Simulation summary

With r2SCAN+rVV10, we obtain for Tl3NbS4 (space group No. 217) a compression modulus of 28 GPa.
With DFT-r2SCAN, we obtain for Sr2Mg3Pd2 (space group No. 12) a compression modulus of 42 GPa.
Calculations on Nb2O3 (space group C2/c) with DFT-r2SCAN yield a compression modulus of 232 GPa.
With DFT-r2SCAN, we obtain for Ag6ZnF8 (space group R-3) a compression modulus of 78 GPa.
With DFT-r2SCAN, we obtain for K2PdS8O26 (space group No. 2) a compression modulus of 15 GPa.
Calculations on Rb2PtTe2 (space group No. 71) with r2SCAN+rVV10 yield a compression modulus of 27 GPa.
Calculations on Y4SbAsS2 (space group P2/m) with DFT-r2SCAN yield a compression modulus of 82 GPa.
Calculations on CaNiAuSi2 (space group No. 119) with DFT-r2SCAN yield a compression modulus of 112 GPa.